Calculated properties

| Compound | Space group | Case | Functional | Remark | Result | expt. |
|---|---|---|---|---|---|---|
| AlAsInSb | R3m, no. 160 | - | DFT-PBE | doubtful: it includes the strain energy of another functional's geometry | formation energy per atom -0.2 eV/atom | - |
| In3AlGa4As8 (indium aluminum gallium arsenide) | Pm, no. 6 | - | DFT (LDA) | - | formation energy per atom -0.3 eV/atom | - |
| Bi2SSb2Te5 | Pm, no. 6 | - | r2SCAN+D3(BJ) | - | electron band mass 0.22 mₑ | - |
| GeSiTi2 | - | (100)-cut slab, about 7 Å thick, orientation given in the ordered crystal's axes, with niobium in place of the outermost titanium | DFT (LDA) | - | density of states within about 0.2 eV of the Fermi energy 0.737 states/eV per atom | - |
| rutile hafnium(IV) oxide | - | (001) slab, slab thickness = 9.6 Å | DFT-PBEsol | - | average nearest-neighbor distance 1.965 Å; film thickness t from the outermost nuclear positions 8.076 Å; smallest interatomic separation 1.922 Å | - |
| Ti2FeCo | P4/mmm | - | DFT-r2SCAN | doubtful: it includes the strain energy of another functional's geometry | formation energy per atom -0.3 eV/atom | - |
| HfZrO4 | I41/a | neutral Li interstitial, 24-atom cell, from the pure elements | DFT (LDA) | doubtful: it includes the strain energy of another functional's geometry | E_form 1.4 eV | - |
| Mg2Hg | Pnma | Pb substituting for Hg, 1 in 8 | DFT (LDA) | doubtful: it includes the strain energy of another functional's geometry | substitutional energy 1.1 eV | - |
| BaPtAs (barium platinum arsenide) | P213, no. 198 | neutral As-on-Pt antisite (As(Pt)), pure-element reservoirs, 24-atom supercell | DFT-PBEsol | - | E_form 1.3 eV | - |
| Hf3Ge2 (hafnium germanide) | P4/mbm, no. 127 | neutral Ge vacancy (V(Ge)), 40-site supercell | DFT-r2SCAN | - | density of states within about 0.4 eV of the Fermi energy 0.632 states/eV per atom | - |
| Cs2YAgF6 (cesium yttrium silver fluoride) | Fm-3m, no. 225 | (110) slab, slab thickness = 10.0 Å | rev-vdW-DF2 | doubtful: it includes the strain energy of another functional's geometry | surface energy σ 0.4 J/m² | - |
| Cd3SSe2 | Immm, no. 71 | (001) slab, slab thickness = 5.9 Å | TPSS | doubtful: it includes the strain energy of another functional's geometry | surface energy σ 0.5 J/m² | - |
| PdS3Se3Ta2 | Cm, no. 8 | neutral S vacancy (V(S)) (site 3 of 3), pure-element reservoirs, 27-atom supercell | PET-OMat-S (machine-learned potential) | doubtful: it includes the strain energy of another functional's geometry | E_form 2.2 eV | - |
| disodium molybdate | Fd-3m, no. 227 | - | DFT-r2SCAN | - | calculated maximum gap around the Fermi energy 4.829 eV; calculated gap between the highest occupied and lowest unoccupied levels 4.829 eV | optical gap = 4.57 eV (absorption edge from [F(R)hv]^2 plot, UV-Vis diffuse reflectance) |
| Si4C3Ge | Amm2 | Sb substituting for Ge, 1 in 4 | r2SCAN+SOC | - | density of states within about 0.4 eV of the Fermi energy 0.088 states/eV per atom | - |
| θ-tantalum(III) nitride | P-6m2, no. 187 | N-site O (O(N)), O doping level: 12.5% | WC | - | density of states within about 0.4 eV of the Fermi energy 0.172 states/eV per atom | - |
| YIn2N3 | Immm | (001) surface, 5.0 Å film | DFT-PBE | - | average nearest-neighbor distance 2.345 Å; film thickness t from the outermost nuclear positions 3.313 Å; smallest interatomic separation 2.322 Å | - |
| LaCuSb2 (lanthanum copper antimonide) | P4/nmm, no. 129 | - | PET-OMAD-S (machine-learned potential) | - | volume 24 A^3/atom | - |
| intermetallic CoAuIn2Al2 | R-3m, no. 166 | (11-20) slab, slab thickness = 4.2 Å | DFT-PBE | - | density of states within about 0.2 eV of the Fermi energy 0.667 states/eV per atom | - |
| Ga2In2PSb3 | Cm, no. 8 | - | DFT-PBEsol | - | average distance between In and its 4 nearest neighbours 2.734 Å; average distance between Ga and its 4 nearest neighbours 2.605 Å | - |
| beta-zinc pyrovanadate | C2/m, no. 12 | (110) slab, slab thickness = 15.1 Å | PET-MAD-S 1.6 (machine-learned potential) | - | surface energy σ 0.5 J/m² | - |
| FePdB2 (iron palladium boride) | Pmn21, no. 31 | - | DFT-PBE | - | lattice constant a 3.153 Å; b-axis lattice constant 5.637 Å; lattice parameter c 4.102 Å; calculated density 8.377 g/cm³; average nearest-neighbor distance 1.995 Å; average distance between Pd and its 7 nearest neighbours 2.381 Å | - |
| Rb2MoAgCl6 (rubidium molybdenum silver chloride) | Fm-3m, no. 225 | neutral Rb vacancy (V(Rb)), 30-site supercell | vdW-DF-C09 | - | calculated maximum gap around the Fermi energy 1.029 eV; calculated gap between the highest occupied and lowest unoccupied levels 0.000 eV | - |
| In2GaAl2P5 (indium gallium aluminum phosphide) | R3m, no. 160 | (11-20) slab, slab thickness = 4.0 Å | DFT-PBEsol | - | surface energy σ 0.7 J/m² | - |